Simulation summary

TaRh3Ge3 (P1) | r²SCAN | formation energy: -0.51 eV atom⁻¹
RbBa3CrTiRu2O12 (Cmme, #67) | r²SCAN | formation energy: -2.37 eV atom⁻¹